At the DFT (r2SCAN) level, Al substituting for Zn (4-fold site) in Ba2AgZn3Sb4 [C222] (1 in 9) (remark: doubtful: the cells may differ in a second way, such as a distortion that only some of them made, so their differences needn't come from the stated change) shows a density of states within about 0.4 eV of the Fermi level of 0.228 states/eV per atom.
At the DFT (LDA) level, RhNiCuZn (110) [F-43m, no. 216] (6.1 Å film) (remark: doubtful: it includes the strain energy of another functional's geometry) shows a surface energy of 2.13 J/m².
According to EAM (force field), TiCoNi4Al4 [Cm, no. 8] has a lowest optical phonon at the zone centre (negative if imaginary) of 70.56 cm⁻¹.
According to DFT (LDA), Zr2S3OI4 [P1] (remark: doubtful: it includes the strain energy of another functional's geometry) has an energy of mixing from ZrS2I2 and ZrO2I2 in the P-1 structure of -25.17 meV/atom.
According to DFT (r2SCAN), CsLiCd3O4 (010) [Cm, no. 8] (3.7 Å film) has an ionization potential of 3.36 eV.
At the MACE-MPA-0 (machine-learned potential) level, La2YNi [Pnma, no. 62] (remark: without LO-TO splitting) shows a highest zone-center phonon frequency of 142 cm⁻¹.
According to HSEsol, SrCuSn2 [Cmcm, no. 63] has a density of states within about 0.2 eV of the Fermi level of 0.266 states/eV per atom.
At the DFT (r2SCAN) level, YCo2Si2 (100) [I4/mmm, no. 139] (7.7 Å film) shows a mean distance to the nearest neighbour of 2.360 Å, a distance between the film's outermost nuclei of 6.032 Å and a shortest distance between two atoms of 2.194 Å.